DFT results

According to DFT-PBEsol, the V_Pt⁰ defect in PtNi₂Si₃ in R3m (vs. pure elements, 24 atoms/cell) has an E_f of 1.84 eV. According to DFT (r2SCAN), Ti₂Mo₂Rh in I4/mmm has a theoretical band gap Eg of 0.00 eV. According to DFT-PBEsol, the Y_Sn defect in A15 Mo₃Sn in Pm-3n (1 of 8 replaced) has a D(E) averaged from about 0.4 eV below to about 0.4 eV above EF of 0.596 states/eV per atom. At the hybrid DFT (HSE06) level, Ga substituting for B (3-fold site) in Ru2B3 in P63/mmc (16.7% Ga) shows a D(E) averaged from about 0.4 eV below to about 0.4 eV above EF of 0.178 states/eV per atom. At the DFT-PBEsol level, MgY4Zn2Al in R-3m shows a softest optical mode frequency at q = 0 (negative if unstable) of 80.29 1/cm. At the DFT (r2SCAN) level, Ba₄Zn₃Ge in Pmm2 shows a D(E) averaged from about 0.4 eV below to about 0.4 eV above EF of 0.852 states/eV per atom. According to DFT-PBEsol, the RbHgF₂Br (110) surface in P2₁/m (7.8 Å thick film) has a surface energy of 0.10 J m-2. According to r2SCAN+D3(BJ), Ca₆SO₂Cl₆ in P-31m has a formation energy from the elements of -2.77 eV per atom. At the hybrid DFT (HSE06) level, NiPtAl₄ in P4/mmm shows a theoretical band gap Eg of 0.00 eV. According to DFT (LDA), the Mg₂Sn₂GeO₈ (100) surface in C2/m (10.0 Å thick film) has a theoretical direct band gap of 2.641 eV. According to rev-vdW-DF2, the Sc₃TaNb₂C₆ (010) surface in C2/m (4.8 Å thick film) (remark: doubtful: it includes the strain energy of another functional's geometry) has a surface energy of 3.44 J m-2. According to DFT (r2SCAN), the (100) surface of CdSn4Se5 in I4/m (14.0 Å film) (remark: doubtful: the cells may differ in a second way, such as a distortion that only some of them made, so their differences needn't come from the stated change) has a theoretical direct band gap of 0.883 eV. According to vdW-DF3-opt2, the Pb_In defect in Au₆In in P4/mmm (1 of 4 replaced) has a D(E) averaged from about 0.4 eV below to about 0.4 eV above EF of 0.309 states/eV per atom. According to HSE06+D3(BJ), the Sn_In defect (site 1 of 2) in In₃Te₄ in R-3m (1 of 12 replaced) (remark: doubtful) has a D(E) averaged from about 0.4 eV below to about 0.4 eV above EF of 0.182 states/eV per atom. At the PBE0-1/3 level, the Oᵢ⁰ defect in RbFeO₆I in P312 (27-atom supercell) (remark: doubtful: the run may have ended in a false, metastable or unconverged electronic or spin state) shows a theoretical widest gap in the density of states around EF of 2.591 eV and a theoretical E_LUMO − E_HOMO of 0.000 eV. According to DFT (r2SCAN), the Nb₂Ru (11-20) surface in P-3m1 (9.0 Å thick film) has a D(E) averaged from about 0.2 eV below to about 0.2 eV above EF of 0.810 states/eV per atom.